Computed values

Within r²SCAN, Mo$_3$MnB$_4$ in No. 6 is found to have a B$_0$ of 274 GPa. Within r²SCAN, BaYZn$_3$GaO$_7$ in No. 186 is found to have a r2SCAN electronic dielectric constant of 3.77. Al$_2$Te$_3$ in No. 9 was studied in HSE, where its lattice thermal conductivity along the a axis at 300 K from the Boltzmann transport equation with HSE06 equals 2.62 W m⁻¹ K⁻¹, its κ$_{lat}$ along the b axis at 300 K from the phonon Boltzmann equation in HSE06 equals 2.33 W m⁻¹ K⁻¹, its component of the lattice thermal conductivity tensor along c at 300 K (DFT-HSE06, BTE) equals 3.67 W m⁻¹ K⁻¹, its Λ$_{50}$ at 300 K (phonon BTE, HSE06) equals 65.9 nm, its mean phonon thermal conductivity κ$_{ph}$ at 300 K for isotopically pure material (Boltzmann transport, HSE06) equals 2.89 W m⁻¹ K⁻¹ and its 4-phonon scattering normalised by total scattering for heat-transporting modes at 300 K (phonon Boltzmann equation, HSE06 hybrid DFT) equals 13.7 %. The (012) facet of SrZnO$_2$ in No. 62 was studied in r2SCAN+rVV10, where its surface formation energy equals 1.30 J m⁻².